Simulation summary

Q: What does DFT (PBEsol) give for Zr4Ti4CuAg3 (I4mm)?
A: The polycrystalline P-wave velocity is 4.944 km s⁻¹, the polycrystalline shear wave velocity is 2.433 km s⁻¹ and the elastic Debye temperature θD is 309.8 K.

Task: estimate the DFT (PBEsol) result for Pb2MgCdSn2Se6 (C2) (remark: doubtful: it relaxed to a cell whose proportions differ from the given one's by over 8%).
Answer: E_f -0.6 eV atom⁻¹

Task: estimate the HSE06 hybrid DFT result for a (11-20) slab of rhombohedral Na₃LaCl₆ (sodium lanthanum chloride) (#148) (10.5 Å thick layer).
Answer: IP 7.9 eV

Task: estimate the HSE06 hybrid DFT result for neutral V_Ni in trigonal ZrNiCuAl intermetallic (#164) (32-atom supercell, referenced to the pure elements) (remark: doubtful: it includes the strain energy of another functional's geometry).
Answer: formation energy E_f 2.0 eV

Task: estimate the DFT (PBEsol) result for a (10-10) slab of hexagonal Y₆FeSn₂ intermetallic (#189) (13.9 Å thick layer).
Answer: specific surface energy 1.2 J/m²

Task: estimate the r2SCAN meta-GGA result for B1 ScS.
Answer: electronic density of states near the Fermi level (within about 0.4 eV) 0.525 states/eV per atom

Task: estimate the rVV10+SOC result for a neutral Pd interstitial in HfPd5Zn (P4/mmm) (28-atom cell, from the pure elements) (remark: doubtful: it includes the strain energy of another functional's geometry).
Answer: formation energy E_f 0.5 eV

Task: estimate the r2SCAN meta-GGA result for Zn_Au in cubic Ti₆PtAu intermetallic (#200) (1 out of 4).
Answer: cell parameter a 5.048 angstrom, mean dopant-site bond length (CN = 12) 2.829 angstrom and lattice volume change on a per-atom basis -0.268 %

Task: estimate the r2SCAN meta-GGA result for a neutral N-on-Al antisite (next to 4 C) in AlNbCN (P3m1) (36-atom cell).
Answer: electronic density of states near the Fermi level (within about 0.4 eV) 0.171 states/eV per atom

Q: What does DFT (PBEsol) give for a neutral Sc-on-Pt antisite (site 2 of 4) in Ca2ScPt7P3 (I-4m2) (26-atom cell)?
A: The electronic density of states near the Fermi level (within about 0.4 eV) is 0.351 states/eV per atom.

Task: estimate the PET-OMAD-S+D3(BJ) (machine-learned potential) result for Ir_Rh in orthorhombic CuRhSiS₄ (#74) (1 out of 4).
Answer: substitution energy 0.3 eV

Task: estimate the MS-B86bl result for Te_Se (site 1 of 3) in orthorhombic Cu₃SbSe₄ (#31) (1 out of 16) (remark: doubtful: it includes the strain energy of another functional's geometry).
Answer: substitution energy 0.2 eV

Q: What does r²SCAN+D3(BJ)-ATM give for Bi_Se in tetragonal Mg₂CdHgSe₄ (magnesium cadmium mercury selenide) (#121) (1 out of 16) (remark: doubtful: it includes the strain energy of another functional's geometry)?
A: The substitution energy is 3.0 eV.

Q: What does DFT (PBEsol) give for a (100) film of V2MoAu (about 9 Å thick (on the ordered crystal's own axes)) (remark: doubtful: the cells may be in different spin or electronic states, so their differences needn't come from the stated change)?
A: The work function φ is 4.1 eV.

Q: What does HISS give for a (101) slab of tetragonal SrGa₆ intermetallic (#125) (7.2 Å thick layer) (remark: doubtful: it includes the strain energy of another functional's geometry)?
A: The specific surface energy is 0.9 J/m².

Q: What does r2SCAN meta-GGA give for the (010) surface of MoNiB2 (P21/m) (9.1 Å film)?
A: The electronic density of states near the Fermi level (within about 0.2 eV) is 0.344 states/eV per atom.

Task: estimate the DFT (PBEsol) result for tetragonal Hf₂MnRh intermetallic (#123).
Answer: volume per atom 16 Å3/atom

Task: estimate the vdW-DF3-opt1 result for Rh4Pt (I4/m).
Answer: electronic density of states near the Fermi level (within about 0.2 eV) 1.458 states/eV per atom

Task: estimate the HSE06 hybrid DFT result for In5P2Sb3 (Cm).
Answer: computed energy separation between the highest filled and lowest empty states 0.085 eV

Task: estimate the r²SCAN+rVV10 result for orthorhombic Ti₄Mn₂Rh₄Au₂AlGa₃ (#42).
Answer: E_f -0.6 eV atom⁻¹

Q: What does r²SCAN+D3(BJ) give for monoclinic Sn₂Mo₂S₇Te (#8)?
A: The electronic density of states near the Fermi level (within about 0.4 eV) is 0.377 states/eV per atom.

Q: What does r2SCAN meta-GGA give for a neutral Nb vacancy in NbV2Ga2 (C2/m) (30-atom cell)?
A: The mean outward displacement of first-shell atoms from the defect site is -0.055 angstrom and the maximum host-atom displacement Δr_max is 0.239 angstrom.

Task: estimate the DFT-LDA result for a (110) slab of tetragonal V₅Se₄ (vanadium selenide) (#87) (19.5 Å thick layer).
Answer: electronic density of states near the Fermi level (within about 0.2 eV) 0.825 states/eV per atom

Task: estimate the DFT (PBEsol) result for a (001) slab of orthorhombic Ti₂ZnO (titanium zinc oxide) (#63) (4.1 Å thick layer).
Answer: computed energy gap 0.0 eV